DFT results

Q: What does r2SCAN meta-GGA give for cleavage fracture on (100) planes in hafnia (HfO$_2$) (Pca2$_1$) (polar orthorhombic structure, axes b < c < a, cut between atomic planes 0.17 Å apart, with O outermost on both sides) (remark: not checked against measurements)?
A: The rigid work of separation (both faces together, unrelaxed) is 4.94 J/m², the peak traction (in rigid separation) is 39.3 GPa, the opening at the peak traction is 0.49 Å and the rigid work of separation per broken bond is 0.78 eV.